First-principles data

Formula  Symmetry  Case  Method  Remark  Energy of substitution [eV]
MgScAlO4  R3m, rhombohedral  Cd atom occupying an Al lattice site, 1 out of 4  r²SCAN  doubtful: it includes the strain energy of another functional's geometry  7.32